Computed values

| formula | case | method | remark | isotropic As-75 hyperfine coupling constant of the atom with the largest spin density, charge state +1 [MHz] |
|---|---|---|---|---|
| As dangling bond (backed by two Ga and one As) with O in place of the As near the interface of Al2O3 on As-terminated GaAs(001) | 1.2 Å from interface 2 on the GaAs side, bottom As-terminated GaAs(001) surface in contact with Al2O3 | HSE06 | one site in one model; the defect moves or rebonds away from this site; this method missed its lab check | 49.4 |